Simulation summary

| compound | case | method | remark | result |
|---|---|---|---|---|
| low-density non-crystalline InGaZnO₄ (mass density 4.75 g/cm³) | In atom (with a share of the trapped electrons; neighbours O at 2.15, 2.17, 2.19 and 2.58 Å; nearest metal Ga at 2.65 Å; 1.97 Å from the defect) at an O vacancy holding one H (charge -1; as H on metal; the missing O was bonded to 2 In and 1 Ga; nearest metals Ga at 1.9 Å, In at 2.0 Å, In at 2.2 Å, Zn at 3.3 Å and Zn at 3.4 Å) | DFT-r2SCAN | such values missed their lab check, which had only other elements; a learned potential made the glass; the structure isn't a minimum in HSE06; metals trap two of the electrons, and in HSE06 such forms are almost never as stable as charge +1; the sign means little, as η is near 1 | QCC C_Q for In-115 -239 MHz; η_Q 0.97 |
| amorphous In-Ga-Zn-O (In:Ga:Zn = 2:2:1) | In atom (with a share of the trapped electrons; neighbours O at 2.21, 2.24, 2.30, 2.47 and 2.63 Å; nearest metal Zn at 2.73 Å; 3.31 Å from the defect) at interstitial H (charge -1; as a hydroxyl; nearest metals Ga at 2.3 Å, Ga at 2.8 Å, In at 2.9 Å, Zn at 2.9 Å and In at 3.3 Å) | LAK on r2SCAN geometries | such values missed their lab check, which had only other elements; a learned potential made the glass; metals trap two of the electrons, and in HSE06 such forms are almost never as stable as charge +1; includes a lasting rearrangement of the glass | QCC C_Q for In-115 -328 MHz; η_Q 0.28 |
| amorphous In-Ga-Zn oxide (In:Ga:Zn = 2:1:1) | In atom (bonded to 5 O; 2.90 Å from the defect) at interstitial H (charge -1; as a hydroxyl; nearest metals Ga at 2.4 Å, In at 2.7 Å, In at 2.9 Å, Zn at 2.9 Å and In at 3.1 Å) | DFT-r2SCAN | such values missed their lab check, which had only other elements; a learned potential made the glass; the structure isn't a minimum in HSE06; it may ionize in a larger cell; metals trap two of the electrons, and in HSE06 such forms are almost never as stable as charge +1; includes a lasting rearrangement of the glass; the sign means little, as η is near 1 | QCC C_Q for In-115 -121 MHz; η_Q 0.91 |
| amorphous In-Ga-Zn oxide (In:Ga:Zn = 4:2:3) | In atom (bonded to 5 O; 3.22 Å from the defect) at an O vacancy (charge +2; the missing O was bonded to 3 In and 1 Ga; nearest metals In at 2.0 Å, In at 2.4 Å, In at 2.7 Å, Ga at 2.9 Å and In at 3.2 Å) | DFT-r2SCAN | such values missed their lab check, which had only other elements; a learned potential made the glass | QCC C_Q for In-115 -210 MHz; η_Q 0.36 |
| amorphous In2O3 | In atom (bonded to 5 O at 2.04 to 2.22 Å), defect-free, quenched sample 2 | r2SCAN with semicore states | such values missed their lab check, which had only other elements; a learned potential made the glass | QCC C_Q for In-115 -204 MHz |
| a-In-Ga-O (cation ratio In:Ga = 1:1) | In atom (with a share of the trapped electrons; neighbours O at 2.11, 2.15 and 2.20 Å; nearest metal Ga at 2.62 Å; 1.71 Å from the defect) at an O vacancy (charge 0; the missing O was bonded to 2 In and 1 Ga; nearest metals Ga at 1.5 Å, In at 1.7 Å, In at 2.7 Å, Ga at 3.1 Å and Ga at 3.2 Å) | HSE06 on r2SCAN geometries | such values missed their lab check, which had only other elements; a learned potential made the glass | QCC C_Q for In-115 -306 MHz; η_Q 0.31 |
| amorphous In-Ga-Zn-O (In:Ga:Zn = 2:1:2) | In atom (bonded to 5 O; 3.65 Å from the defect) at an O vacancy holding one H (charge -1; as H on metal; the missing O was bonded to 1 In, 1 Ga and 2 Zn; nearest metals Ga at 1.5 Å, In at 1.9 Å, Zn at 2.2 Å, In at 3.0 Å and In at 3.6 Å) | LAK on r2SCAN geometries | such values missed their lab check, which had only other elements; a learned potential made the glass; metals trap two of the electrons, and in HSE06 such forms are almost never as stable as charge +1 | QCC C_Q for In-115 254 MHz |
| amorphous In-Ga-Zn-O (In:Ga:Zn = 5:1:6) | In atom (bonded to 5 O; to 6 O without the defect; 2.49 Å from the defect) at an O vacancy holding one H (charge -1; as H on metal; the missing O was bonded to 2 In and 2 Zn; nearest metals In at 1.6 Å, In at 1.9 Å, In at 2.5 Å, Zn at 2.5 Å and Zn at 2.8 Å) | LAK on r2SCAN geometries | such values missed their lab check, which had only other elements; a learned potential made the glass; it may ionize in a larger cell; metals trap two of the electrons, and in HSE06 such forms are almost never as stable as charge +1; includes a lasting rearrangement of the glass; the sign means little, as η is near 1 | QCC C_Q for In-115 134 MHz |
| amorphous In-Ga-Zn oxide (In:Ga:Zn = 10:1:1) | In atom (neighbours O at 2.12, 2.13, 2.15, 2.18, 2.29 and 2.31 Å; nearest metal In at 3.11 Å; 2.67 Å from the defect) at interstitial H (charge +1; as a hydroxyl; nearest metals In at 2.6 Å, In at 2.7 Å, In at 2.8 Å, Ga at 3.0 Å and In at 3.2 Å) | HSE06 on r2SCAN geometries | such values missed their lab check, which had only other elements; a learned potential made the glass | QCC C_Q for In-115 -79 MHz; η_Q 0.73 |
| a-In-Zn-O (cation ratio In:Zn = 1:3) | In atom (bonded to 5 O at 2.11 to 2.16 Å), defect-free, quenched sample 4 | DFT-r2SCAN | such values missed their lab check, which had only other elements; a learned potential made the glass | QCC C_Q for In-115 216 MHz; η_Q 0.71 |
| amorphous In-Zn oxide (In:Zn = 5:1) | In atom (bonded to 5 O; 3.94 Å from the defect) at interstitial H (charge +1; as a hydroxyl; nearest metals In at 2.4 Å, In at 2.5 Å, In at 2.6 Å, In at 2.8 Å and In at 3.3 Å) | HSE06 on r2SCAN geometries | such values missed their lab check, which had only other elements; a learned potential made the glass | QCC C_Q for In-115 89 MHz |
| amorphous In-Ga-Zn-O (In:Ga:Zn = 4:1:1) | In atom (bonded to 6 O; 2.68 Å from the defect) at an O vacancy holding two H (charge +2; as one H on metal and a hydroxyl; the missing O was bonded to 4 In; nearest metals In at 2.1 Å, In at 2.2 Å, In at 2.3 Å, In at 2.7 Å and In at 3.6 Å) | LAK on r2SCAN geometries | such values missed their lab check, which had only other elements; a learned potential made the glass; includes a lasting rearrangement of the glass | QCC C_Q for In-115 -180 MHz |
| amorphous In-Zn oxide (In:Zn = 1:2) | In atom (bonded to 5 O; to 6 O without the defect; 2.59 Å from the defect) at an O vacancy (charge 0; the missing O was bonded to 2 In and 2 Zn; nearest metals In at 1.5 Å, Zn at 1.9 Å, In at 2.6 Å, Zn at 3.0 Å and Zn at 3.0 Å) | LAK on r2SCAN geometries | such values missed their lab check, which had only other elements; a learned potential made the glass | QCC C_Q for In-115 -262 MHz |
| a-In-Zn-O (cation ratio In:Zn = 2:1) | In atom (bonded to 6 O; to 5 O without the defect; 2.64 Å from the defect) at interstitial H (charge -1; as a hydroxyl; nearest metals In at 2.6 Å, Zn at 2.7 Å, In at 2.7 Å, In at 2.7 Å and Zn at 2.8 Å) | HSE06 on r2SCAN geometries | such values missed their lab check, which had only other elements; a learned potential made the glass; it may ionize in a larger cell; metals trap two of the electrons, and in HSE06 such forms are almost never as stable as charge +1 | QCC C_Q for In-115 219 MHz |
| a-In-Ga-O (cation ratio In:Ga = 3:1) | In atom (bonded to 6 O; to 5 O without the defect; 3.07 Å from the defect) at an O vacancy (charge +2; the missing O was bonded to 2 In and 1 Ga; nearest metals In at 2.1 Å, Ga at 2.4 Å, In at 2.8 Å, In at 3.1 Å and In at 3.5 Å) | DFT-r2SCAN | such values missed their lab check, which had only other elements; a learned potential made the glass; includes a lasting rearrangement of the glass | QCC C_Q for In-115 222 MHz; η_Q 0.50 |
| amorphous In-Ga-Zn-O (In:Ga:Zn = 2:3:1) | In atom (bonded to 5 O; 3.95 Å from the defect) at interstitial H (charge +1; as a hydroxyl; nearest metals Ga at 2.4 Å, In at 2.6 Å, In at 2.9 Å, Zn at 3.0 Å and Ga at 3.1 Å) | HSE06 on r2SCAN geometries | such values missed their lab check, which had only other elements; a learned potential made the glass; includes a lasting rearrangement of the glass; the sign means little, as η is near 1 | QCC C_Q for In-115 -222 MHz |
| amorphous In-Ga-Zn-O (In:Ga:Zn = 3:1:2) | In atom (bonded to 5 O; 3.64 Å from the defect) at interstitial H (charge -1; as H on metal; nearest metals Zn at 1.8 Å, In at 1.8 Å, Ga at 2.3 Å, Zn at 2.6 Å and In at 3.5 Å) | LAK on r2SCAN geometries | such values missed their lab check, which had only other elements; a learned potential made the glass; usually not the lowest form at this charge | QCC C_Q for In-115 -279 MHz |
| amorphous In-Ga-Zn-O (In:Ga:Zn = 3:1:1) | In atom (neighbours O at 2.06, 2.17, 2.20 and 2.44 Å; H at 1.75 Å; nearest metal Zn at 3.07 Å; 1.75 Å from the defect) at an O vacancy holding two H (charge 0; as two H on metals; the missing O was bonded to 1 In and 3 Zn; nearest metals Zn at 1.9 Å, Zn at 2.1 Å, In at 2.1 Å, Zn at 2.8 Å and Zn at 3.3 Å) | LAK on r2SCAN geometries | such values missed their lab check, which had only other elements; a learned potential made the glass | QCC C_Q for In-115 -348 MHz; η_Q 0.30 |
| amorphous In-Ga-Zn-O (In:Ga:Zn = 2:1:3) | In atom (bonded to 5 O; 3.05 Å from the defect) at an O vacancy (charge +2; the missing O was bonded to 1 In, 1 Ga and 2 Zn; nearest metals Zn at 2.1 Å, Zn at 2.2 Å, In at 2.4 Å, Ga at 2.5 Å and In at 3.0 Å) | HSE06 on r2SCAN geometries | such values missed their lab check, which had only other elements; a learned potential made the glass | QCC C_Q for In-115 175 MHz |
| amorphous In-Ga-Zn-O (In:Ga:Zn = 1:1:2) | In atom (bonded to 6 O; 3.39 Å from the defect) at interstitial H (charge -1; as H on metal; nearest metals Ga at 1.7 Å, In at 1.9 Å, Zn at 2.7 Å, In at 3.1 Å and Zn at 3.2 Å) | HSE06 on r2SCAN geometries | such values missed their lab check, which had only other elements; a learned potential made the glass; usually not the lowest form at this charge; the sign means little, as η is near 1 | QCC C_Q for In-115 -267 MHz |
| a-In-Ga-O (cation ratio In:Ga = 2:1) | In atom (neighbours O at 2.03, 2.12, 2.14, 2.14, 2.48 and 2.52 Å; nearest metal Ga at 3.16 Å; 2.4 Å from the defect) at interstitial H (charge +1; as a hydroxyl; nearest metals Ga at 2.4 Å, In at 2.4 Å, Ga at 2.6 Å, Ga at 2.6 Å and In at 2.8 Å) | LAK on r2SCAN geometries | such values missed their lab check, which had only other elements; a learned potential made the glass; includes a lasting rearrangement of the glass | QCC C_Q for In-115 -329 MHz; η_Q 0.30 |